Formula	Symmetry	Case	Method	Remark	Result
interstitial N near the Si(001)/Si$_4$O$_5$N$_2$ interface	-	1.5 Å into the Si from interface 2, bonded to 3 Si at charge +1, bonded to 2 Si at charge -1	HISS	one site in one model; includes a wider rearrangement of the stack; its rebonding leaves an atom further out short of a bond; the defect moves or rebonds away from this site; the same calculation in HSE06 missed its lab check	thermodynamic charge-state transition energy (+1/0) from the top of the silicon valence band 0.80 eV
amorphous Ga$_2$O$_3$ (a-Ga$_2$O$_3$)	-	O atom (bonded to 3 Ga; 2.88 Å from the defect) at interstitial H (charge -1; as H on metal; nearest metals Ga at 1.5 Å, Ga at 2.6 Å, Ga at 3.4 Å, Ga at 3.4 Å and Ga at 3.5 Å)	DFT (r2SCAN)	not checked against measurements; a learned potential made the glass; usually not the lowest form at this charge; without the cell's charged background, about 0.2 eV higher per unit of positive charge; with the core hole its sign may differ	O 1s binding energy shift in the initial-state approximation, relative to the O mean in the pristine film -0.14 eV; initial-state ΔBE(O 1s) vs. the same atom without the defect -0.02 eV
decomposition of SiHCl$_3$* to SiHCl$_2$* + Cl* over silicon-terminated TaSi$_2$(10$\bar{1}$2) with preadsorbed iodine (6.5 atoms/nm²)	-	1.53 nm² cell	r²SCAN+rVV10//rev-vdW-DF2	the same calculation in rev-vdW-DF2 missed its lab check on clean surfaces' barriers; the surface itself rearranges; an adsorbed state may be short-lived; the layer rearranges into a higher form than its reference, and a lower one may exist; the search may have missed a lower arrangement of the layer	forward barrier E$_a$,fwd, referenced to the adsorbed reactant 3.22 eV
zinc-blende GaSb	F-43m	Ga on Sb's site next to interstitial H, charge -1, Cs but nearly C3v symmetry	PBEsol at r²SCAN's lattice	-	minimum H-Ga bond distance at the defect in the 64-site cell with one k-point 1.642 Å
gas-phase abstraction Ir(acac)(CO)2 + O → Ir(CH3C(O)CHC(CH2)O)(CO)2 + OH	-	acac: acetylacetonate	ωB97X-D3(BJ)	-	relative entropy of the step-1-of-2 transition state with respect to the separated reactants at 298 K and 1 bar, triplet pathway -111.8 J/(mol K); ZPE contribution to the activation enthalpy ΔH‡ relative to separated reactants, triplet path, step 1 of 2 -15.9 kJ/mol
alpha-Al$_2$O$_3$	R$\bar{3}$c, no. 167	Zn$_\text{Al}$-Mg$_\text{Al}$, charge -1, spin 1/2, about C1 symmetry, nucleus: O with 2 Al at 1.86 to 1.97 Å, 1 Mg at 1.98 Å and 1 Zn at 2.08 Å, with the most spin	hybrid DFT (HSE06)	HSE06, which gave the structure, may spread the hole too far	isotropic hyperfine interaction with the oxygen-17 nucleus -40.4 MHz; anisotropic ¹⁷O hyperfine coupling constant b (A∥ = a + 2b) -87.4 MHz; nuclear quadrupole coupling constant of ¹⁷O -10.8 MHz; EFG asymmetry parameter η 0.45; net spin within the atom's Voronoi cell 0.542 electrons; s contribution to the site's PAW-sphere spin magnetisation 0.009 electrons
HfZrO$_4$	Pc, no. 7	N$_\text{i}$ center, net spin 1 μB at charge +2 and 0 μB at charge +1, in a metastable form at charge +1	DD-r²SCAN + one-dimensional multiphonon theory with HSE06 coupling	from an extrapolated curve; other routes probably dominate; such values missed their lab check badly, and real capture can be far faster	σ$_n$ (direct multiphonon, 300 K, q = +2) 6.5e-24 cm²
amorphous gallium zinc oxide with an atomic Ga:Zn ratio of 5:1	-	Ga atom (neighbours O at 1.85, 1.86 and 1.89 Å; H at 2.10 Å; nearest metal Ga at 2.70 Å; 1.72 Å from the defect) with the most spin in its sphere at an O vacancy holding one H (charge 0; as H on metal; the missing O was bonded to 3 Ga; nearest metals Ga at 1.6 Å, Ga at 1.7 Å, Ga at 2.3 Å, Ga at 3.3 Å and Ga at 3.4 Å)	LAK on r²SCAN geometries	not checked against measurements; a learned potential made the glass; the isotropic part lacks core polarization; this form is never the stable one in HSE06	⁶⁹Ga isotropic hyperfine coupling constant 2659 MHz; ⁶⁹Ga principal hyperfine coupling (smallest in magnitude) 2590 MHz; intermediate-magnitude ⁶⁹Ga A-tensor principal component 2592 MHz; largest-magnitude principal value of the ⁶⁹Ga hyperfine tensor 2795 MHz